ZrCo4Au (space group F-43m, cubic), Ir_Co, 1 in 16 by r²SCAN+rVV10 => density of electronic states g(E) within roughly 0.4 eV on either side of the Fermi level 0.906 states/eV per atom, spin polarisation of the electronic states near the Fermi level -54.17 %, largest on-site spin moment 1.799 Bohr magnetons
CaScAu4, (110)-cut slab, about 10 Å thick, with Ag for the outermost Au by vdW-DF => density of electronic states g(E) within roughly 0.2 eV on either side of the Fermi level 0.620 states/eV per atom
Tl2MnGeCl6 (space group R-3, rhombohedral), (10-10) surface, 8.3 Å film by HSE06 hybrid DFT (remark: not the ground state; doubtful: the cells may differ in a second way, such as a distortion that only some of them made, so their differences needn't come from the stated change) => calculated bandgap energy 4.3 eV
beta-mercuric sulfide, Ti_Hg, 1 in 27 by HSE06 hybrid DFT (remark: doubtful: a missing or small moment may come from starting with too little spin, or none) => net magnetic moment of the simulation cell (spin only) 0.000 Bohr magnetons, largest on-site spin moment 0.000 Bohr magnetons
Y8FeSb3Se4 (space group R-3m) by SevenNet-l3i5 (machine-learned potential) => largest normal-mode wavenumber at the simulation cell's Brillouin-zone center 169.0 cm^-1
HgGa2Se2 (space group C2/m, monoclinic) by DFT (PBEsol) => bulk modulus 21 GPa
tantalum(IV) selenide (TaSe2) (space group C2/m, monoclinic) by r²SCAN+D3(BJ) => bulk modulus 44 GPa [experiment: TaSe2 (phase not stated): bulk modulus = 44 GPa]
VO2 (space group Cmcm), (110) surface, 9.3 Å film by r2SCAN meta-GGA => ionization energy 4.8 eV
Mg3VRh4 (space group P4/mmm, tetragonal), (110) surface, 6.5 Å film by DFT (PBEsol) (remark: doubtful) => net magnetization 0.0 μB/atom
Ti4SnBiN2 (space group P-6m2, hexagonal), V_Bi×, 32-atom cell by MVS => density of electronic states g(E) within roughly 0.4 eV on either side of the Fermi level 0.594 states/eV per atom
Rh4Ni (space group Immm, orthorhombic), (001) surface, 13.2 Å film by WC (remark: doubtful: it includes the strain energy of another functional's geometry) => E_surf 2.8 J/m²
CrTi3C2N2 (space group P4mm), B substituting for C (next to 1 Cr and 5 Ti), 1 in 8 by r2SCAN meta-GGA (remark: doubtful: it includes the strain energy of another functional's geometry) => substitution energy 1.1 eV